Calculated properties

DFT-PBEsol predicts that MoPtGa (space group #65) (under uniaxial strain of +2% in the [100] direction, other dimensions fixed) has a density of states within about 0.2 eV of the Fermi level of 0.647 states/eV per atom, an energy relative to the unstrained cell of 5.281 meV/atom and a uniaxial stress, positive in tension of 5.174 GPa.